With DFT (r2SCAN), we obtain for the recoil ejection of H from the surface of pristine Ge(100) in the p(2×2) buckled-dimer reconstruction after an uptake of 1.6 HF nm⁻² (H atom 0.15 Å below the topmost atom, with 1 H-Ge bond to the surface, recoil along the outward surface normal, 1.28 nm² cell, 0 K) (remark: Bader's method divides the host's own bonds unreliably) an average net atomic charge (Bader) per Ge atom bonded to it before the recoil is applied of 0.28 e.

Calculations on a C atom (bonded to H, 2 C and Hf; one of 10 alike) of intact adsorbed HfCp2Cl2 on bare Co(0001) (coverage 1.19 per nm²) with r2SCAN on r2SCAN+rVV10 geometries (remark: the hole is probably overscreened in this small cell; a charge-transfer final state, so the main line may lie higher) yield a final-state Bader charge of C, including the core-hole charge of -1.31 e and a Bader electrons gained by the adsorbate upon core-hole creation (overestimates the charge transfer) of 0.81.

With TASK, we obtain for interstitial O near the interface of SiO2 on the polar faces of 4H-SiC (model 3) (4.6 Å into the 4H-SiC from interface 1, the Si face, (0001), of 4H-SiC against SiO2, bonded to 1 C + 1 Si at charge 0, bonded to 3 Si at charge -2) (remark: one site in one model; shallow levels aren't counted) a favored charge state with the Fermi energy at the 4H-SiC VBM of 0.00 e and a lowest-formation-energy charge state at the 4H-SiC conduction band minimum of -2 e.

With r2SCAN on HSE06 geometries, we obtain for the O self-interstitial complexed with a Zr substitutional on In (O_i–Zr_In) in bixbyite diindium trioxide (charge 0, spin 1/2, on the In site with 6 O at a mean 2.19 Å, about C1 symmetry, nucleus: O with 3 In at 2.11 to 2.23 Å and 1 Zr at 2.18 Å, 2.49 Å from the atom with the most spin) (remark: this charge is never the stable one; the sign means little, as η is near 1) a ¹⁷O nuclear quadrupole coupling e²Qq/h of -0.89 MHz.

With RPBE on rescaled rev-vdW-DF2 geometries, we obtain for a single Nb dopant replacing a host atom 0.7 Å under the Ru(10-10) surface (remark: the same calculation in rev-vdW-DF2 missed its lab check on pure metals) an E_f(Nb_Ru) with respect to solid Nb and Ru of -1.00 eV and an E_seg (vs. equivalent site 4.6 Å deep, negative when this site is preferred) of -0.41 eV.

With DFT-PBEsol, we obtain for Na at the coincidence interface of Cu(111) with Ru(0001) (one solute atom per 0.72 nm², matched at 13:12 surface cells, rotated by 16.1°, Ru strained by -2.7% and -2.7%) (remark: the same calculation in r2SCAN missed its lab check; an idealized interface, with no sites tried inside the Ru; the conductor would break within itself first) a solute-induced change in the work of separation per solute atom in the Rice-Wang model, solute on the Cu side after fracture (negative = embrittling) of -2.49 eV.

With r2SCAN+rVV10, we obtain for the etch reaction MnCl2(s) + 2 H2O(g) → Mn(OH)2(g) + 2 HCl(g) of MnCl2 (bulk) (R-3m) a ΔE_rxn per atom removed (overall reaction) of 4.08 eV.

With PBE0-D3(BJ)//ωB97X-D3(BJ), we obtain for the gas-phase oxidative addition NbHCp2 + SiH2Cl2 → NbH(SiH2Cl)Cp2Cl (remark: the same calculation in ωB97M-V missed its lab check on transition metals' reaction enthalpies; an atom bridges the metal and another atom in the product) a heat of reaction ΔH at 298 K of -137.9 kJ mol⁻¹.

With r2SCAN + transition-state theory, we obtain for an interstitial O2 molecule in amorphous In-Ga-Zn oxide (In:Ga:Zn = 1:4:1) (mean across sites adjacent to voids) (remark: a learned potential made the glass; not checked against measurements; it may sooner change its charge at most sites; a lower hop is often missed; one hop doesn't show how mobile it is) a log10 rate of the lowest-barrier O2 diffusion hop, in s⁻¹, charge state 0, T = 100 °C of -16.7, a log10 rate of the lowest-barrier O2 diffusion hop, in s⁻¹, charge state 0, T = 250 °C of -8.4 and a log10 rate of the lowest-barrier O2 diffusion hop, in s⁻¹, charge state 0, T = 400 °C of -3.8.

With DFT (r2SCAN), we obtain for an O atom (bonded to 2 In and 2 Zn; 3.63 Å from the defect) at an O vacancy holding two H (charge +2; as one H on metal and a hydroxyl; the missing O was bonded to 4 In; nearest metals In at 1.9 Å, In at 2.4 Å, In at 2.5 Å, In at 2.9 Å and Zn at 3.5 Å) in amorphous In-Zn oxide (In:Zn = 2:1) (remark: not checked against measurements; a learned potential made the glass; without the cell's charged background, about 0.2 eV higher per unit of positive charge; with the core hole its sign may differ) an initial-state ΔBE(O 1s) vs. the O mean in the defect-free film of 0.22 eV and a defect-induced initial-state shift in the O 1s binding energy of the same atom of 0.11 eV.

With non-spin-polarized r2SCAN+rVV10//rev-vdW-DF2, we obtain for the reaction CHCHCCHCH2CHC* + O* → CCHCH2CHCCHC* + OH* on Pt(111) (remark: the same calculation in rev-vdW-DF2 missed its lab check; these minima needn't be the lowest) an E_TS − E_min, with min the local minimum just before the transition state of 1.450 eV and a reverse barrier from the local minimum just after the transition state of 1.286 eV.

Calculations on the gas-phase reaction Mg(OMe)2 + NH3 → Mg(NH2)(OMe) + MeOH with transition-state theory on PBE0-D3(BJ) (remark: not checked against measurements; the saddle lies below the separated products; the reactants first form a complex; the barrier from the reactants' complex may be much higher) yield a log10 of the pseudo-first-order rate constant in s⁻¹ at 100 Pa of co-reactant and 200 °C of 2.1, a log10 of the pseudo-first-order rate constant in s⁻¹ at 100 Pa of co-reactant and 300 °C of 3.2 and a log10 of the pseudo-first-order rate constant in s⁻¹ at 100 Pa of co-reactant and 400 °C of 4.0.

With DFT (r2SCAN), we obtain for a Zn atom (bonded to 6 O; 3.70 Å from the defect) at an O vacancy holding one H (charge -1; as H on metal; the missing O was bonded to 1 In and 3 Zn; nearest metals Zn at 2.2 Å, Zn at 2.2 Å, Zn at 2.2 Å, In at 2.3 Å and Zn at 2.7 Å) in indium zinc oxide (amorphous, 1 In per 1 Zn) (remark: such values missed their lab check; a learned potential made the glass; it may ionize in a larger cell; metals trap two of the electrons, and in HSE06 such forms are almost never as stable as charge +1) a ⁶⁷Zn quadrupolar coupling constant C_Q of 9.4 MHz and an EFG tensor asymmetry of 0.54.

With hybrid DFT (HSE06), we obtain for Hf on Y's site next to a vacancy of Y in cubic Y2O3 (Ia-3) (charge -1, spin 1/2, on the Y site with 6 O at a mean 2.28 Å and the Y site with 6 O at a mean 2.28 Å, about C1 symmetry, nucleus: Y with 6 O at 2.21 to 2.37 Å, 2.28 Å from the atom with the most spin) (remark: this charge is never the stable one; the isotropic part lacks core polarization) a smallest-magnitude principal value of the ⁸⁹Y hyperfine tensor of 7.29 MHz, a ⁸⁹Y principal hyperfine coupling constant (intermediate in magnitude) of 7.63 MHz and a ⁸⁹Y HFC principal value (largest in magnitude) of 7.92 MHz.

Calculations on a Br interstitial defect (Br_i) in dititanium nitride (P4_2/mnm) (other low-energy geometry: Br_N with the ejected host N off-lattice, Br–Ti coordination number 6, Br offset 0.04 Å from the nearest ideal N site) with DFT (r2SCAN) (remark: rough, from a coarse k-mesh) yield a relaxation volume ΔV_rel of 20.6 Å3.

With DFT (r2SCAN), we obtain for an O atom (bonded to 1 In and 2 Ga; 2.87 Å from the defect) at an O vacancy holding two H (charge +2; as one H on metal and a hydroxyl; the missing O was bonded to 2 In and 2 Ga; nearest metals Ga at 1.9 Å, In at 2.2 Å, In at 2.3 Å, Ga at 3.3 Å and Ga at 3.5 Å) in indium gallium oxide (amorphous, 2 In per 1 Ga) (remark: such values missed their lab check; a learned potential made the glass) a C_Q (e²qQ/h) of ¹⁷O of 5.21 MHz and an EFG tensor asymmetry of 0.72.

Calculations on polar orthorhombic (Pca21) ZrO2 with Be on 3.12% of the cation sites and compensating vacancies on 1.56% of the O sites (clamped to the polar phase's (001) plane at 0% biaxial strain, in its own lowest orientation, one quasi-random Zr31BeO63 cell) with DFT (LDA) (remark: not checked against measurements) yield a short lattice constant of the pseudocubic cell of 5.032 Å, a middle pseudocubic lattice parameter of 5.034 Å and a longest edge of the pseudocubic cell of 5.208 Å.

Calculations on an F atom (bonded to C of the surface) of reacted ClF3 (split into ClF (with no bond to the surface), CH3F (with CH3 from the slab, with no bond to the surface) and F (on Si)) on amorphous SiO2 with a surface Si-CH3 density of 4.1 nm⁻² (surface coverage 0.69 nm⁻²) with PBEsol ΔSCF on r2SCAN+rVV10 geometries (remark: not checked against measurements; one small patch, and a learned potential made the glass; other products may be lower) yield a F 1s chemical shift referenced to gas-phase ClF3, mean of 3 F bonded to Cl of -1.96 eV.

Calculations on Gd on Ba's site in rhombohedral BaTiO3 (R3m) (with the pure elements as reservoirs) with hybrid DFT (HSE06) (remark: the guest's 4f shell is frozen; not checked against measurements) yield a defect formation energy at mid-gap of -1.73 eV, a most stable charge state with the Fermi level at midgap of 1 e and a charge-state +1 formation energy (E_F at the VB maximum) of -3.81 eV.

Calculations on an O atom (bonded to 1 In and 2 Ga; 2.86 Å from the defect) at an O vacancy (charge +2; the missing O was bonded to 2 In, 1 Ga and 1 Zn; nearest metals Zn at 2.3 Å, In at 2.5 Å, In at 2.7 Å, Ga at 2.9 Å and In at 3.1 Å) in amorphous 3:1:1 indium-gallium-zinc oxide with DFT (r2SCAN) (remark: not checked against measurements; a learned potential made the glass; without the cell's charged background, about 0.2 eV higher per unit of positive charge; with the core hole its sign may differ) yield an initial-state ΔBE(O 1s) vs. the O mean in the defect-free film of 0.22 eV and a defect-induced initial-state shift in the O 1s binding energy of the same atom of 0.37 eV.

With transition-state theory on PBEsol with r2SCAN+rVV10's prefactor, we obtain for a single Zn adatom at a square-microfacet (A-type) step on the Au(111) surface (remark: the same calculation in r2SCAN+rVV10 missed its lab check on barriers; only a scale, as the barrier is under 3 kT) a Γ_hop per path on the terrace at 250 °C of 1.4e+11 s⁻¹ and a Γ_hop per path on the terrace at 400 °C of 2.5e+11 s⁻¹.

With HISS, we obtain for an O vacancy holding one H in amorphous Sn-Zn oxide (Sn:Zn = 1:2) (remark: a learned potential made the glass; not checked against measurements) a standard deviation among sites of the lowest single-hop barrier for hydrogen hopping from a metal to a hydroxyl, charge state +1 of 0.27 eV and a standard deviation among sites of the lowest barrier to a single H jump between cations, q = +1 of 0.61 eV.

With PBEsol ΔSCF on r2SCAN+rVV10 geometries, we obtain for a surface Hf atom (bonded to 7 O; 2.0 Å below the adsorbate-free surface's top heavy atom) beside reacted HCl (split into Cl (on Hf) and H (on O)) on (-111)-oriented monoclinic HfO2 with a hydroxylated surface holding 2.3 terminal OH, 2.3 bridged OH and 2.3 H2O per square nanometre (surface coverage 0.76 nm⁻²) (remark: its lab check passed, but had no case like this; other products may be lower; less sure for a transition metal in a compound) a XPS chemical shift of Hf 4f7/2 from the substrate component of 0.24 eV.

With harmonic transition-state theory on rev-vdW-DF2, we obtain for the reaction CH3CH2I* → CH2CH2I* + H* on Mo(110) precovered with 2.3 acac per nm² (1.75 nm² cell, acac: acetylacetonate) (remark: this method missed its lab check on clean surfaces' barriers; the layer has a lower arrangement that the search missed; the path may rise further; only an estimate, as no saddle converged; may be too fast, as any rise to the separated fragments isn't counted; a reactant or product has no intact minimum; further bonds break past the saddle) a decadic logarithm of the forward rate coefficient in s⁻¹ at 200 °C of 9.3, a decadic logarithm of the forward rate coefficient in s⁻¹ at 300 °C of 9.7 and a decadic logarithm of the forward rate coefficient in s⁻¹ at 400 °C of 9.9.